DFT results

r2SCAN+rVV10 gives NaPaSe2 (space group R-3m) a mean Bader charge (Na) of 0.86 e, a mean Bader charge (Pa) of 1.82 e and a mean Bader charge (Se) of -1.34 e.

r2SCAN predicts that GaIr₂LaSi (space group No. 107) has a mean Bader charge (La) of 1.62 e, a mean Bader charge (Ir) of -1.33 e, a mean Bader charge (Ga) of 0.20 e and a mean Bader charge (Si) of 0.84 e.

r2SCAN gives RuCoCrSi (space group No. 216) a mean Bader charge (Cr) of 0.87 e, a mean Bader charge (Co) of -0.17 e, a mean Bader charge (Ru) of -0.98 e and a mean Bader charge (Si) of 0.28 e.

r2SCAN gives Co2Ga9 (space group P21/c) a mean Bader charge (Co) of -0.57 e and a mean Bader charge (Ga) of 0.13 e.